formula, case, functional, remark, O 1s core-level binding energy shift relative to the O average in the defect-free film [eV]
InGaZnO4 in the amorphous state, "O atom (neighbours Zn at 2.04 Å (which has 4 O), In at 2.08 Å (5 O), Zn at 2.09 Å (4 O), In at 2.11 Å (5 O); 2.75 Å from the defect) at an O vacancy (charge 0; the missing O was bonded to 2 In and 1 Zn; nearest metals Zn at 1.7 Å, In at 1.8 Å, In at 2.2 Å, Zn at 2.7 Å and Zn at 3.1 Å)", LAK ΔSCF on r2SCAN geometries, not checked against measurements; a learned potential made the glass, -0.43